Computed values

- PdP₂ (palladium diphosphide) [Pa3̄, No. 205]: r2SCAN meta-GGA mean phonon frequency 287 cm-1, Debye temperature of the mean phonon frequency 551 K, widest phonon gap 68 cm-1, zero point energy 53.4 meV/atom, isochoric specific heat at 298 K 0.374 J/(g K)